Calculations on v<sub>Al</sub><sup>0</sup> (site 5 of 6) in Ga<sub>2</sub>Al<sub>6</sub>N<sub>7</sub>P (space group P3m1) (48-atom cell, μ<sub>i</sub> = μ<sub>i</sub>(pure element)) with HSE06 hybrid DFT (remark: doubtful: it includes the strain energy of another functional's geometry) yield an E<sub>f</sub> of 1.43 eV.
Calculations on Ar<sub>i</sub><sup>0</sup> in ordered Ba<sub>0.75</sub>Ca<sub>0.25</sub>Te (space group P2/c) (32-atom cell, μ<sub>i</sub> = μ<sub>i</sub>(pure element)) with r²SCAN+D4 (remark: doubtful: it includes the strain energy of another functional's geometry) yield an E<sub>f</sub> of 1.99 eV.